DFT results

HBr adsorbed on bare Ru(10-10), coverage 1.09 per nm², intact; RPBE (remark: at best metastable, as a reacted form is lower in r2SCAN+rVV10); shortest bond from adsorbate Br to surface Ru 2.80 Å